First-principles data

r²SCAN on HSE06 geometries gives the (Zr$_{Al}$ + Hf$_{Al}$) complex in wurtzite AlN (P6$_{3}$mc, no. 186) (charge 0, spin 1, about Cs symmetry, nucleus: N with 3 Al at 1.89 to 1.90 Å, 1 Hf at 2.10 Å and 1 Zr at 2.79 Å, 2.79 Å from the atom with the most spin) (remark: the ground state is unsure; in a test radical the isotropic part was over 25% off the all-electron value) an a$_{iso}$(¹⁴N) of 2.83 MHz and a nitrogen-14 anisotropic hyperfine parameter (A∥ − a)/2 of -0.72 MHz.